Computed values

Within DFT (r2SCAN), tetragonal BeHg<sub>3</sub>Te<sub>4</sub> in I-42m is found to have a theoretical density of 7.337 g/cm3, a mean NN distance of 2.610 Å, a length of lattice vector a of 6.345 Å, a unit cell dimension c of 12.61 Å and a mean Hg–neighbor distance (4 nearest neighbors) of 2.844 Å.